1. ScSbSe3 (P2_1/m), -1% uniaxial strain along [100]: HSE06+D3(BJ) calculated bandgap 1.00 eV
2. LuAlB2O6 (R-3): GGA-PBEsol B0 183 GPa
3. ScTiFe4 (F-43m): LDA (VWN) (remark: doubtful) net magnetization 0.96 μB per atom
4. barium zinc oxide (BaZnO2) (R-3m): vdW-DF3-opt1 calculated lowest direct band-gap energy E_dir 3.172 eV
5. B2PAs (I-42d), -4.5% uniaxial strain along [110]: r2SCAN+D3(BJ) lowest zone-centre optic mode frequency (negative when imaginary) 223.8 cm^-1
6. BaAu2Ga2 (I4/mmm), +2.25% uniaxial strain along [001], other dimensions held: rSCAN density of electronic states g(E) within roughly 0.2 eV on either side of the Fermi level 0.524 states/eV per atom
7. Hf2MoFe (Fm-3m): MACE-MPA-0 (machine-learned potential) lowest zone-centre optic mode frequency (negative when imaginary) 113.4 cm^-1
8. Li2SrI4 (C2/m): LDA calculated bandgap 3.74 eV
9. ordered Ga0.5Al0.5P0.75As0.25 (P3m1), on the lattice of Ga2Al2P3Sb: HSE calculated bandgap 1.72 eV
10. ordered Sc2P0.5As0.5Bi (P2/m): GGA-PBEsol (remark: without LO-TO splitting) maximum zone-center phonon frequency (no LO-TO splitting) 300 cm^-1
11. ordered Cd0.5Hg0.5Se (I-42d): r²SCAN (remark: doubtful: two programs disagree under PBEsol) direction-averaged CLTE at 300 K 2.702 ppm/K
12. rubidium magnesium trichloride (RbMgCl3) (Pm-3m), -0.5% biaxial strain in the (110) plane: DD-r2SCANH calculated bandgap 7.92 eV